Within ωB97M-V//ωB97X-D3(BJ), gaseous RuO2Br2 (name: dibromodioxoruthenium) is found to have a ΔE_elec(triplet − singlet) of 0.47 eV.
a single neon atom on a suspended graphene membrane with one six-membered ring removed and the 6 pore-rim atoms replaced by nitrogen was studied in RPBE-D3(0) on r2SCAN+rVV10 geometries (remark: r2SCAN+rVV10 missed its lab check on the few such cases measured), where its ΔE_ads in the physisorption well (negative when bound) equals -0.044 eV.
hydrogen interstitial in low-density a-InGaZnO4 with a density of 4.75 g cm⁻³ was studied in DD-PBE0 (remark: a learned potential made the glass; not checked against measurements), where its SD over sites of the (+1/-1) CTL (hydridic H only at q = -1) equals 0.18 eV.
Within r2SCAN+rVV10, polar orthorhombic (Pca21) Hf0.5Zr0.5O2 with Al on 6.25% of the cation sites and compensating vacancies on 1.56% of the O sites ((001) film at 0% biaxial strain, one quasi-random Hf15Zr15Al2O63 cell) is found to have an average transverse effective charge Z*_T of Al of 3.36 e, an average transverse effective charge Z*_T of Hf of 5.20 e, an average transverse effective charge Z*_T of Zr of 5.28 e and an average transverse effective charge Z*_T of O of -2.60 e.
Within LAK on r2SCAN geometries, a Ga atom (bonded to 4 O at 1.82 to 1.90 Å) in amorphous In-Ga-Zn-O (In:Ga:Zn = 2:1:2) (undefected host, quenched structure no. 1) (remark: such values missed their lab check; a learned potential made the glass) is found to have a C_Q (e²qQ/h) of ⁷¹Ga of 17.8 MHz.
An In atom (bonded to 6 O; 3.58 Å from the defect) at interstitial H (charge +1; as a hydroxyl; nearest metals Ga at 2.6 Å, In at 2.6 Å, Ga at 2.7 Å, In at 2.8 Å and In at 3.0 Å) in amorphous In-Ga-Zn-O (In:Ga:Zn = 2:3:1) was studied in r²SCAN (remark: not checked against measurements; a learned potential made the glass; without the cell's charged background, about 0.2 eV higher per unit of positive charge; with the core hole its sign may differ), where its initial-state contribution to the In 1s binding energy shift from the average over In atoms in the defect-free film equals 0.20 eV and its initial-state indium 1s core-electron binding energy minus that of the same atom without the defect equals -0.07 eV.
An H atom (neighbours Ga at 1.65 Å (which has 4 O), Ga at 1.70 Å (4 O); nearest O at 2.35 and 2.46 Å) at an O vacancy holding one H (charge 0; as H on metal; the missing O was bonded to 3 Ga; nearest metals Ga at 1.7 Å, Ga at 1.8 Å, Ga at 2.4 Å, Ga at 3.0 Å and Ga at 3.2 Å) in Ga2O3 in the amorphous phase was studied in HSE06 on r2SCAN geometries (remark: not checked against measurements; a learned potential made the glass; this form is never the stable one in HSE06), where its ¹H isotropic hyperfine coupling constant equals -0.1 MHz, its principal value of A(¹H) with the smallest magnitude equals -0.8 MHz, its principal hyperfine parameter A_ii of ¹H (second largest in magnitude) equals -1.2 MHz and its strongest principal hyperfine coupling to the hydrogen-1 nucleus equals 1.8 MHz.
atomic I adsorbed on Ru/Si-terminated CsCl-type RuSi(110) precovered with 2.9 Me-amd per nm² (1.7 nm² cell, Me-amd: N,N'-dimethylacetamidinate) was studied in r2SCAN+rVV10//rev-vdW-DF2 (remark: the same calculation in rev-vdW-DF2 missed its lab check on clean surfaces; the layer rearranges into a higher form than its reference, and a lower one may exist; the clean surface's cell may differ in width), where its change in adsorption energy relative to the clean surface (positive = weaker binding) equals 0.14 eV.
Within HSE06, hexagonal wurtzite Al0.67Sc0.33N with a cation-site Hf fraction of 2.08% and an anion-site C fraction of 2.08% (zero pressure, one Al31Sc16HfCN47 SQS) (remark: the same calculation in r2SCAN+rVV10 missed its lab check) is found to have a k_t^2 of 24.6 %.
Cl segregant at the Ti-terminated Cu(111)/TiN(111) coincidence interface (0.66 nm² of interface per solute atom, surface cell ratio 4:3, relative rotation 30°, residual TiN strain -2.4% / -2.4%) was studied in RPBE (remark: the same calculation in r2SCAN missed its lab check; an idealized interface, with no sites tried inside the TiN; the conductor would break within itself first), where its Rice-Wang embrittlement energy per solute atom, signed negative for embrittlers and positive for cohesion enhancers, solute ending up on the Cu fracture surface equals -2.42 eV.
Sn_Ga + H near the interface of amorphous Al2O3 on amorphous InGa3Zn2O8 (6.3 Å from interface 1 on the amorphous InGa3Zn2O8 side) was studied in r²SCAN (remark: one site in one model; shallow levels aren't counted; includes a wider rearrangement of the stack; its depth differs with its charge), where its equilibrium charge state over the entire bandgap of amorphous InGa3Zn2O8 equals 2 e.
the Σ59 (7-13)[11-2] symmetric tilt grain boundary in fcc Ir was studied in LAK + Landauer transport (remark: the same calculation in r2SCAN missed its lab check), where its specific resistance equals 0.659 fΩ m², its mean electron reflectivity equals 57.0 % and its conductance per area from the Landauer formula equals 0.8655 ×10¹⁵ S/m².
An O atom (bonded to 1 In and 3 Ga; to 1 In and 2 Ga without the defect; 3.81 Å from the defect) at interstitial H (charge -1; as a hydroxyl; nearest metals Ga at 2.4 Å, Zn at 2.5 Å, Zn at 2.5 Å, Ga at 2.8 Å and In at 3.0 Å) in amorphous In-Ga-Zn-O (In:Ga:Zn = 1:4:1) was studied in LAK on r2SCAN geometries (remark: such values missed their lab check; a learned potential made the glass; it may ionize in a larger cell; metals trap two of the electrons, and in HSE06 such forms are almost never as stable as charge +1), where its ¹⁷O C_Q equals 2.73 MHz.
the aqueous conversion of [WO2F2(OH)2]²⁻ (distorted octahedral, singlet) to [WO3F2]²⁻ (trigonal bipyramidal, singlet) (stoichiometry completed with H₂O(l)) was studied in r2SCAN-D4/SMD//B3LYP-D4 with no outer waters (remark: not checked against measurements), where its ΔG° at 25 °C equals 11.0 kJ mol⁻¹.
the reaction Ni(CH2CHCH2)2(g) → Ni(s) + CH3CHCH2(g) + CH2CCH2(g) was studied in CCSD(T) with measured sublimation enthalpies, where its 298 K reaction enthalpy equals 0.39 eV.
Within r2SCAN+rVV10, a shorted MIM capacitor with a wurtzite AlN(0001) layer and SrIrO3(001) electrodes (SrO termination) (8-cation-layer film, SrIrO3 (cubic perovskite) strained to the film lattice, abrupt monodomain model) (remark: not checked against measurements; an electrode reconstructed) is found to have a through-thickness strain in the middle of the film relative to bulk strained to the same in-plane lattice of -0.8 %.
The reaction Si-O + H2O → Si-OH + H-O of one molecule with one Si-O bond in fluorinated silicate glass (SiOF) containing 7 at.% F (Si36F8O68 cell) (one typical bond, r = 1.62 Å, θ(Si–O–Si) = 150°, nearest neighbors of attacked Si: 4 O, of leaving O: 2 Si) was studied in PBE0-D3(BJ) on r2SCAN+rVV10 geometries (remark: barely checked against measurements; the glass is a bond-switching model; probably about 0.2 eV too low, to judge by coupled cluster on molecules), where its saddle-point energy (isolated molecule + pristine glass taken as zero) equals 1.39 eV and its energy barrier relative to the most stable pre-reaction complex at the bond equals 1.77 eV.
substitutional N at the O site in a-InGaZnO with In:Ga:Zn = 1:2:1 (O site, originally CN = 3 with r(O–Ga) = 1.88, 1.93, 1.98 Å) was studied in r²SCAN (remark: a learned potential made the glass; not checked against measurements, and a related check on crystals missed; one site in one model; includes a lasting rearrangement of the glass), where its ε(+/-) − E_v equals 0.78 eV.
Within PW6B95-D3(BJ)//ωB97X-D3(BJ), the product complex for the gas-phase ligand-exchange reaction Ga(CH3)3 + BH3 → GaH(CH3)2 + BH2CH3 (in the singlet electronic state) (remark: not checked against measurements) is found to have a H(298 K) − ΣH(free reactants, 298 K) of -149.3 kJ mol⁻¹.
the aqueous cleavage of the Si-N bond of Si(NH2)2F-NHSiH3 (a cluster model of silicon nitride) by H2O2 (keeping its O-O bond) (1 M etchant, 3 more waters treated explicitly, associative channel) was studied in ωB97M-V/C-PCM//B3LYP-D4 (remark: this method missed its lab check; in ωB97M-V/SMD it lies below a neighboring minimum, so is no barrier from that side; a structure keeps a stray imaginary mode), where its Gibbs free energy of the second transition state (H transfer) relative to the separated reactants at 25 °C equals 58.0 kJ mol⁻¹.
The reaction GeH4(g) → GeH3* + H* (dissociative adsorption) at the two atoms of one dimer (bare Si and bare Si) on clean Si(001)-(2×1) with one subsurface P atom just below the reaction site (2.36 nm² surface cell) was studied in rev-vdW-DF2//r2SCAN+rVV10 (remark: not checked against measurements), where its binding energy before reaction (negative if bound) equals -0.35 eV and its reaction energy ΔE, separated reactants → product equals -2.18 eV.
An O atom (bonded to 1 In and 2 Ga; 2.89 Å from the defect) at an O vacancy (charge 0; the missing O was bonded to 1 In, 1 Ga and 2 Zn; nearest metals In at 1.5 Å, Ga at 1.8 Å, Zn at 1.8 Å, Zn at 2.8 Å and Ga at 3.7 Å) in amorphous In-Ga-Zn-O (In:Ga:Zn = 2:1:1) was studied in LAK on r2SCAN geometries (remark: such values missed their lab check; a learned potential made the glass), where its ¹⁷O C_Q equals 5.22 MHz.
Within HSE06, a Si vacancy close to the SiO2/4H-SiC interface, SiO2 covering both polar faces of the 4H-SiC (SiC side of interface 2 between C-face 4H-SiC(000-1) and SiO2, depth 6.4 Å, site with bonds to 4 C) (remark: one site in one model) is found to have a net spin moment, q = -3 of 1 μB, a minimum C–C distance across the vacancy (q = -3) of 3.37 Å and a highest Hirshfeld atomic spin density, on C, q = -3 of 0.54 μB.
Within a collision-limit estimate on r2SCAN-D4//PBE0-D3(BJ), the gas-phase reaction InMe(NH2)2 → In(NH2)2 + Me (remark: not checked against measurements) is found to have a log10 of the upper-bound first-order rate constant (s⁻¹) in the high-pressure limit at 200 °C of -8.3, a log10 of the upper-bound first-order rate constant (s⁻¹) in the high-pressure limit at 300 °C of -3.8 and a log10 of the upper-bound first-order rate constant (s⁻¹) in the high-pressure limit at 400 °C of -0.6.